We ran DFT (r2SCAN) on an O atom (of a hydroxyl; neighbours Zn at 2.00 Å (which has 4 O), In at 2.16 Å (5 O), In at 2.60 Å (6 O); H at 0.977 Å; 0.98 Å from the defect) at interstitial H (charge +1; as a hydroxyl; nearest metals Zn at 2.3 Å, In at 2.5 Å, Zn at 2.8 Å, In at 2.9 Å and Zn at 3.1 Å) in non-crystalline InGaZnO₄ formed by cooling at 270 kelvin per picosecond (remark: not checked against measurements; a learned potential made the glass; without the cell's charged background, about 0.2 eV higher per unit of positive charge; with the core hole its sign may differ) and found that its initial-state O 1s binding-energy shift (relative to its element's mean in the defect-free film) is 0.97 eV and its initial-state O 1s binding-energy shift (relative to the same atom without the defect) is 1.39 eV.